Calculated properties

Q: What does r²SCAN give for Ag1 F2 Li1 Pb2 Te2 in P-4m2?
A: The mixing energy relative to AgPbTeF and LiPbTeF in the P4/nmm structure is -2.788 meV/atom.